First-principles data

Compound & Space group & Theory & Mean distance from W to its 8 nearest neighbours [Å] & Mean distance from Al to its 8 nearest neighbours [Å] \\
\hline
Al-W-Mo compound AlW2Mo3 & Pm & DFT (PBEsol) & 2.712 & 2.730 \\